{"compound": "TiN (100), bare", "system": "reaction [C6H6N]* + GaCl3 → Cl* + [C6H6N]GaCl2 at a full inhibitor layer of aniline (bound by aniline → C6H6N* + ½ H2; 4.5 per nm²), cell footprint 1.78 nm², gas pressure set to 10 Pa", "method": "transition-state theory on optB88-vdW//r2SCAN+rVV10", "remark": "not checked against measurements; an unconfirmed saddle; its electronic state is in doubt; with estimated vibrations", "log10 of the net rate per site in s⁻¹, ignoring competing reactions (150 °C)": -8.9, "log10 of the net rate per site in s⁻¹, ignoring competing reactions (250 °C)": -7.3, "log10 of the net rate per site in s⁻¹, ignoring competing reactions (350 °C)": -6.2}
{"compound": "a-SiO2 (4.1 OH/nm²)", "system": "reaction O-H* + MoO2Cl2 → O-MoO2Cl* + HCl at a full inhibitor layer of phenylphosphonic acid (bound by PhPO3H2 + OH* → PC6H6O3* + H2O; 3.4 per nm²), less one molecule per cell,, cell footprint 1.45 nm², gas pressure set to 10 Pa", "method": "transition-state theory on r2SCAN+rVV10", "remark": "not checked against measurements; one patch of a glass that a learned potential made; the slab has a lower form; with estimated vibrations", "log10 of the net rate per site in s⁻¹, ignoring competing reactions (250 °C)": -0.8, "log10 of the net rate per site in s⁻¹, ignoring competing reactions (400 °C)": -0.8, "log10 of the net rate per site in s⁻¹, ignoring competing reactions (550 °C)": -0.8}
{"compound": "bare tungsten(110)", "system": "reaction MoO2(acac)2 → MoO(acac)2* + O* (MoO2(acac)2 = bis(acetylacetonato)dioxomolybdenum) at a full inhibitor layer of acetic acid (bound by AcOH → C2H3O2* + ½ H2; 7.4 per nm²), cell footprint 1.48 nm², gas pressure set to 10 Pa", "method": "transition-state theory on optB88-vdW//r2SCAN+rVV10", "remark": "not checked against measurements; from a constrained structure, not a true saddle; the inhibitors move aside, over an unknown barrier; with estimated vibrations", "log10 of the rate constant of the reaction from the adsorbed state in s⁻¹ (250 °C)": -35.5}
{"compound": "hydroxylated monoclinic HfO2(-111), with 2.3 terminal OH and 2.3 bridging OH per nm²", "system": "reaction O-H* + Ru(EtCp)2 → O-Ru(EtCp)* + EtCpH (Ru(EtCp)2 = bis(ethylcyclopentadienyl)ruthenium) at a full inhibitor layer of aniline (bound by aniline + OH* → C6H6N* + H2O; 4.6 per nm²), less one molecule per cell,, 1.31 nm² cell", "method": "HSE06-D3(BJ)//r2SCAN+rVV10", "remark": "not checked against measurements; from a constrained structure, not a true saddle", "transition-state energy (relative to the separated reactants) [eV]": 5.73, "activation barrier (from the adsorbed state) [eV]": 6.57, "shift of the transition-state energy by the inhibitor (inhibited less uninhibited surface, each at its best site) [eV]": 4.76}
{"compound": "bare ruthenium(0001)", "system": "HfCl4 adsorbed on a full inhibitor layer of 1-hexene (bound by BuCHCH2 → C6H11* + ½ H2; 4.4 per nm²), less one molecule per cell,, cell footprint 1.57 nm², gas pressure set to 10 Pa", "method": "transition-state theory on rev-vdW-DF2//r2SCAN+rVV10", "remark": "not checked against measurements; it binds more strongly between the inhibitors; rates may be too high at low temperature; with estimated vibrations", "log10 of the equilibrium fractional coverage by the intact molecule, ignoring reactions (250 °C)": -7.7}
{"compound": "bare copper(111)", "system": "reaction Ru(EtCp)2 → Ru(EtCp)* + EtCp* (Ru(EtCp)2 = bis(ethylcyclopentadienyl)ruthenium) at a full inhibitor layer of butylsilane (bound by SiH3(nBu) → SiC4H11* + ½ H2; 6.1 per nm²), less one molecule per cell,, cell footprint 1.48 nm², gas pressure set to 10 Pa", "method": "transition-state theory on r2SCAN+rVV10", "remark": "not checked against measurements; a surface atom is drawn up, over an unknown barrier; from a constrained structure, not a true saddle; its electronic state is in doubt; with estimated vibrations", "log10 of the prefactor of the reaction from the adsorbed state in s⁻¹ (250 °C)": 13.9, "log10 of the rate constant of the reaction from the adsorbed state in s⁻¹ (250 °C)": -37.9}
{"compound": "β-Si3N4(0001) with 6.0 OH and 6.0 NH per nm², carrying the product of O-H* + Mo(PhEt)2 → O-Mo(PhEt)(PhEt·H)*", "system": "reaction Mo(PhEt)(PhEt·H)* + H2 → MoH(PhEt)* + PhEt·H2, cell footprint 1.50 nm², gas pressure set to 10 Pa", "method": "transition-state theory on rev-vdW-DF2//r2SCAN+rVV10", "remark": "not checked against measurements; a higher saddle may lie on the way; a lower path may exist; the reference surface relaxed to a lower form; the slab has a lower form; the surface rearranged as it relaxed; with estimated vibrations", "log10 of the net rate per site in s⁻¹, ignoring competing reactions (150 °C)": -9.3, "log10 of the net rate per site in s⁻¹, ignoring competing reactions (250 °C)": -6.9, "log10 of the net rate per site in s⁻¹, ignoring competing reactions (350 °C)": -5.2, "log10 of the net rate per site in s⁻¹, ignoring competing reactions (450 °C)": -4.1}